[DFT (PBEsol)] ZrRuNiZn (Pmmm, no. 47): lowest optical phonon at the zone centre (negative if imaginary) = 144.9 cm⁻¹, electron-phonon coupling constant λ = 0.116, electrons' mean free path at 300 K = 23.08 nm
[DFT (PBEsol)] Y₂ZnNi₃ (R3̄m, no. 166): energy of formation = -0.39 eV per atom
[DD-RSH-CAM] indium monochloride (InCl) (Cmcm, no. 63), +0.75% biaxial strain in the (001) plane: calculated band gap = 1.98 eV
[PET-MAD-S 1.6 (machine-learned potential)] Al₄P₃N (R3m, no. 160) (remark: without LO-TO splitting): top optical phonon = 704 cm⁻¹